Simulation summary

## silver aluminum disulfide (R-3m, no. 166)
r2SCAN meta-GGA results
formation enthalpy: -0.88 eV/atom

## Ba₂Ta₂O₇ (C2/m, no. 12), neutral point defect Vac_O (site 1 of 3), 33-atom cell
HSE06 hybrid DFT results
calculated maximum gap around the Fermi energy: 4.017 eV
calculated occupied-unoccupied gap: 4.017 eV

## ZrNiCuAl (F-43m), (110) surface, 4.3 Å film
DFT (PBEsol) results
E_vac − E_CBM: 3.97 eV

## TiNbGe₂Si₂(100) surface (C2, no. 5), 8.5 Å film
MACE-MPA-0 (machine-learned potential) results
surface energy per unit area: 1.66 J/m²

## AgSn2As3 (Cc), (010) surface, 6.4 Å film
HSE06 hybrid DFT results
work function: 4.92 eV

## AgCuZn2 (I-4m2), (100) surface, 9.3 Å film
SCAN+rVV10 results
remark: doubtful: it includes the strain energy of another functional's geometry
surface energy per unit area: 1.48 J/m²

## GaAl₆N₃P₄ (R3m, no. 160), neutral point defect Vac_Al (site 1 of 6), 42-atom cell
r2SCAN meta-GGA results
remark: doubtful
total spin magnetic moment of the cell: 0.375 μ_B
maximum spin magnetic moment on a single atom: 0.075 μ_B

## VSnS₄ (C2/m, no. 12), nanosheet, 1 layer
rVV10 results
magnetic moment: 0.12 Bohr magnetons per atom